Calculated properties

Formula & Space group & Case & Functional & Remark & Surface energy σ [J/m^2] \\
\hline
TiCoNiZn(100) & #119 & 5.8 Å thick & PET-OMat-S (machine-learned potential) & - & 2.00 \\
VCo$_{2}$Ga$_{3}$(110) & #123 & 5.9 Å thick & PET-OMat-S (machine-learned potential) & - & 1.44 \\
Pb$_{3}$S$_{2}$Se(010) & #11 & 8.4 Å thick & WC & doubtful: it includes the strain energy of another functional's geometry & 0.46 \\
Sc$_{2}$TiZn$_{3}$(101) & #123 & 12.3 Å thick & DFT (LDA) & doubtful: it includes the strain energy of another functional's geometry & 1.92 \\
Mg$_{8}$Bi(100) & #139 & 9.7 Å thick & DFT-r2SCAN & - & 0.74 \\
YSeF (yttrium selenide fluoride) & #194 & (10-10) surface plane, 3.5 Å thick & vdW-DF-cx & doubtful: it includes the strain energy of another functional's geometry & 0.76 \\
SnBiSe3 & P21/m & (010) surface, 8.1 Å film & r²SCAN+SOC & doubtful: it includes the strain energy of another functional's geometry & 0.19 \\
MgGa5 & C2/m & (110) surface, 3.7 Å film & BEEF-vdW & doubtful: it includes the strain energy of another functional's geometry & 0.63 \\
Ba$_{4}$Ag$_{2}$O(100) & #11 & 14.6 Å thick & DFT-HSE06 & doubtful: it includes the strain energy of another functional's geometry & 0.48 \\
Rh$_{2}$Si(100) & #62 & 10.7 Å thick & r²SCAN+rVV10 & doubtful: it includes the strain energy of another functional's geometry & 2.68 \\
Sc$_{3}$Cu$_{3}$SiGe$_{2}$(10-10) & #189 & 5.6 Å thick & DFT-r2SCAN & - & 1.82 \\
ScV$_{2}$Ga$_{4}$(101) & #139 & 8.0 Å thick & DFT (LDA) & doubtful: it includes the strain energy of another functional's geometry & 1.86 \\